r²SCAN+SOC gives C_{S} in rhombohedral Y₈BTe₄S₃ [R-3m] (1 in 6) (remark: doubtful: it includes the strain energy of another functional's geometry) a ΔE_sub of 3.25 eV. GFN1-xTB (tight binding) gives Al_{Si} (next to 4 Si) in tetragonal SnGe₂Si₅ [I-42m] (1 in 25) a calculated energy gap between occupied and unoccupied states of 0.000 eV.